Si vacancy near the interface of SiO2 on 4H-SiC(11-20), 4-fold C-coordinated site in 4H-SiC, 2.2 Å away from interface 2 by HSE06 (remark: one site in one model; the defect moves or rebonds away from this site; includes a wider rearrangement of the stack; this method missed its lab check) → Hubbard U of the defect level, U_eff, with q = +1 as the middle charge state 1.31 eV, Hubbard U of the defect level, U_eff, with q = 0 as the middle charge state -0.41 eV, Hubbard U of the defect level, U_eff, with q = -1 as the middle charge state 1.10 eV
wurtzite GaN with Zn on 2.08% of the cation sites and O on 2.08% of the anion sites, no applied stress, one SQS realization with cell contents Ga47ZnN47O, uniformly poled (one domain) by PBEsol (remark: the same calculation in r2SCAN+rVV10 missed its lab check) → piezoelectric charge constant d33 2.7 pm/V, piezoelectric charge constant d31 -1.5 pm/V, piezoelectric charge constant d15 -3.3 pm/V, piezoelectric strain coefficient d33,f of a laterally clamped film, along c 2.01 pm/V
bare Ru(0001) vs. a-SiO2 (4.1 OH/nm²), initial uptake of tetrakis(dimethylamido)molybdenum with no inhibitor, gas-phase precursor at a pressure of 10 Pa by transition-state theory on optB88-vdW//r2SCAN+rVV10 (no better than guessing on published processes) (remark: r2SCAN+rVV10 missed its lab check on sticking probabilities; first steps on ideal surfaces, not a film's selectivity; one patch of a glass that a learned potential made; the slab has a lower form; this approach missed its lab check on selectivity; uptake on Ru(0001) may be too high; uptake on SiO2 may be too high) → log10 of the relative uptake rate on Ru(0001) versus SiO2 at 150 °C 0.0, log10 of the relative uptake rate on Ru(0001) versus SiO2 at 250 °C 0.0, log10 of the relative uptake rate on Ru(0001) versus SiO2 at 350 °C 0.0
low-density a-InGaZnO4 model with ρ = 5.24 g·cm⁻³, Ga atom (neighbours O at 1.88, 1.90 and 1.92 Å; H at 1.58 Å; nearest metal In at 3.05 Å; 1.58 Å from the defect) at an O vacancy holding one H (charge +1; as H on metal; the missing O was bonded to 2 Ga and 1 Zn; nearest metals Ga at 1.8 Å, Ga at 2.1 Å, Zn at 2.7 Å, In at 3.6 Å and In at 3.9 Å) by LAK ΔSCF on r2SCAN geometries (remark: not checked against measurements; a learned potential made the glass; without the cell's charged background, about 0.2 eV higher per unit of positive charge) → Ga 2p BE shift vs. mean Ga BE of the defect-free film 0.64 eV
Mn at the Rh(111)/α-quartz SiO2(0001) coincidence interface with O-terminated SiO2, one solute atom per 0.81 nm², with SiO2 strained -1.5% and -1.5% to fit a 13:4 surface-cell match at 13.9° rotation by PBEsol (remark: not checked against measurements; an idealized interface, with no sites tried inside the SiO2) → E_seg,min (from a bulk Rh substitutional site, negative if bound) -0.82 eV
octafluorocyclobutane adsorbed on bare β-Ga2O3(010), coverage 0.73 per nm², intact by r2SCAN+rVV10 (remark: the surface is metastable, as it has a lower form) → adsorbate charge state from Bader charge analysis (net charge, electron gain negative) -0.01 e, vacuum level shift upon adsorption -0.40 eV
NiSi (space group Pnma), (101) surface, outer planes as cut: Ni/Ni/Ni/Ni at depths of 0.0/0.1/1.4/1.5 Å, axes: 5.2 × 3.4 × 5.6 Å by r2SCAN+rVV10//rev-vdW-DF2 (remark: not checked against measurements) → surface energy (at mid-range chemical potentials) 3.97 J m-2
the reaction Al(hfac)(CH3)2* → Al(hfac)(CH3)* + CH3* on Cu(111), hfac: hexafluoroacetylacetonate by harmonic transition-state theory on r2SCAN+rVV10//rev-vdW-DF2 (remark: the same calculation in rev-vdW-DF2 missed its lab check on barriers) → log10 of the forward rate constant in s⁻¹ at 200 °C 9.6, log10 of the forward rate constant in s⁻¹ at 300 °C 9.7, log10 of the forward rate constant in s⁻¹ at 400 °C 9.9, log10 of the reverse rate constant in s⁻¹ at 300 °C, per site at unit coverages 6.6, log10 of the reactive sticking probability at 300 °C -0.9